Calculated properties

| Formula | Symmetry | System | Theory | Remark | Substitution energy E_sub [eV] |
|---|---|---|---|---|---|
| hcp Ru | P63/mmc | Mn substituting for Ru, 1 in 36 | N12 | doubtful: it includes the strain energy of another functional's geometry | -0.03 |